DFT results

Calculations on As$_{5}$Te$_{7}$I in Cm, #8 with r2SCAN+rVV10 yield a volume of 30.4 Å³ per atom.

Calculations on KNaHfO3 in C2/c with r2SCAN meta-GGA yield a volume of 15.9 Å³ per atom.